r2SCAN run on W-decorated Σ9 (114)[1-10] symmetric tilt grain boundary in fcc Rh, taking the place of rhodium atoms, 3.26 solute atoms per square nanometre finished: shortest W-Rh contact = 2.54 Å, smallest distance between two W atoms = 2.69 Å, net atomic charge of the W solute from Bader analysis = 0.99 e, Δδn (normal expansion, relative to clean GB) = 0.06 Å